First-principles data

When the (001) surface of PoSe3 (space group Im-3m) (11.7 Å film) is calculated with WC (remark: doubtful), the DOS near EF (about ±0.2 eV) is 0.517 states/eV per atom. We ran PBEsol+D3 on a neutral La vacancy in LaCuO3 (space group P21/c) (40-atom cell, from the pure elements) (remark: doubtful: it includes the strain energy of another functional's geometry) and found that its E_f is 12.71 eV. When BaSr3Ge2As4 (space group P21) is calculated with DFT-r2SCAN, the density is 4.854 g/cm^3, the ⟨dNN⟩ is 2.703 Å, the lattice parameter a is 7.501 Å, the cell length b is 9.439 Å, the c lattice constant is 8.490 Å and the ∠(a, c) of the conventional cell is 105.9 °. We ran MS0 on Nb3B4(1 0 0) (space group Immm, no. 71) (7.8 Å thin film) and found that its DOS near EF (about ±0.2 eV) is 0.273 states/eV per atom. We ran DFT-PBEsol on MnFe2Co2Ni7 (space group P-4m2) and found that its lattice parameter a is 3.505 Å and its c lattice constant is 10.41 Å. When Ga substituting for Al in Mg4Pt5Al (space group P4/mmm) (1 in 4) is calculated with DFT-HSE06, the substitutional energy is 0.97 eV. When LaYBi2 (space group R-3m) is calculated with DFT (LDA) (remark: doubtful: it includes the strain energy of another functional's geometry), the enthalpy of formation is -0.99 eV per atom. When a neutral Pd-on-Ag antisite (next to 2 Ag, 8 Pd and 2 Sn) in Pd6Ag5Sn (space group P2/m, no. 10) (24-atom supercell) is calculated with DFT-r2SCAN, the DOS near EF (about ±0.4 eV) is 0.330 states/eV per atom. When a neutral La vacancy in CaLa2Bi9 (space group P4/mmm) (24-atom cell, from the pure elements) is calculated with DFT-r2SCAN (remark: doubtful), the E_f is 3.17 eV. When Sc2FeAg(1 1 0) (space group P4/mmm, no. 123) (6.6 Å thin film) is calculated with HISS+SOC (remark: doubtful: it includes the strain energy of another functional's geometry), the E_surf is 1.84 J/m^2. We ran DFT-PBEsol on Pd replacing Au in δ-AuSn (space group P63/mmc, no. 194) (on 1 of 16 sublattice sites) and found that its DOS near EF (about ±0.4 eV) is 0.339 states/eV per atom. When vanadium replacing Cd in cinnabar-type CdTe (on 1 of 12 sublattice sites) is calculated with DFT-HSE06 (remark: doubtful: it includes the strain energy of another functional's geometry), the substitutional energy is -0.31 eV. When Sc4Sb3Te (space group Cmmm, no. 65) is calculated with SG4, the DOS near EF (about ±0.4 eV) is 0.370 states/eV per atom. When Ca replacing Mg in Mg2ScPd (space group Cmcm, no. 63) (on 1 of 12 sublattice sites) is calculated with r2SCAN+rVV10+SOC, the DOS near EF (about ±0.4 eV) is 0.627 states/eV per atom. When As substituting for Si in V3C2Si (space group P63/mmc) (1 in 8) is calculated with DFT-HSE06 (remark: doubtful: it includes the strain energy of another functional's geometry), the substitutional energy is 0.47 eV. When CrIr5 (space group P-62m) is calculated with optB86b-vdW, the DOS near EF (about ±0.2 eV) is 0.819 states/eV per atom.